First-principles data

We ran r2SCAN+rVV10 on a surface Al atom (bonded to 3 O, and to Cl of the adsorbate; 0.7 Å above the adsorbate-free surface's top heavy atom; one of 2 alike) beside reacted BCl3 (split into BCl2 (on Al and O) and Cl (on Al)) on clean α-Al2O3(0001) (coverage 0.73 per nm²) (remark: other products may be lower) and found that its shortest bond length Al-O is 1.74 Å, its longest bond length Al-O is 1.86 Å and its bond length Al-Cl (to the adsorbate) is 2.12 Å.